First-principles data

When the (312) surface of Fe5Ni7 in C2/m is calculated with the study of adsorption in BEEF-vdW (on RPBE's structures), the standard deviation of the hydrogen adsorption energy over the BEEF-vdW ensemble is 0.06 eV.